Computed values

At the r²SCAN level, a neutral Sb-on-In antisite (next to 1 As and 3 Sb) in In2Al4AsSb5 (space group P1) (24-atom cell) shows a calculated energy of the lowest unoccupied state relative to the highest occupied state of 0.131 eV.
At the r²SCAN level, a neutral cobalt antisite on the zirconium site in ZrCo$_2$Zn (space group Fm$\bar{3}$m) (supercell size: 32 atoms) shows a DOS within ~0.4 eV of E$_F$ of 0.541 states/eV per atom, a spin polarisation near the Fermi level of 9.09 % and a maximum local spin moment of 2.123 μB.
According to r²SCAN+rVV10, the (001) surface of Nb2Mo (space group I4/mmm) (19.4 Å film) (remark: doubtful: it includes the strain energy of another functional's geometry) has a surface energy γ of 2.94 J m⁻².
According to PBEsol, a (11$\bar{2}$0)-oriented surface of TiMo$_2$ (space group P$\bar{3}$m1) (8.8 Å thick film) has a surface energy γ of 2.70 J m⁻².